DFT-PBEsol gives Ba5Se3STe [Cm] a mixing energy relative to Ba5Se4Te and Ba5S4Te in the I4/m structure of 2.553 meV per atom.
DFT-PBEsol predicts that Ba5SeS3Te [Cm] has a mixing energy relative to Ba5Se4Te and Ba5S4Te in the I4/m structure of 2.673 meV per atom.